With DFT (PBEsol), we obtain for Mg2Zn5Se7 in R3m, No. 160 a bulk modulus of 59 GPa.

Calculations on Y2Ag3AuIn2 in P-4m2 with r²SCAN+rVV10 yield a calculated band gap of 0.00 eV.